Simulation summary

DFT-PBEsol run on Ga4Al2AsSb5 (C2, monoclinic), -1% biaxial strain in the (001) plane finished: hole effective mass mh* harmonically averaged over directions = 0.092 m_0, strain energy per atom = 1.979 meV/atom, average in-plane stress (tensile positive) = -1.059 GPa
DFT-PBEsol run on Ta4Rh4As3P (Pm) finished: calculated bandgap = 0.00 eV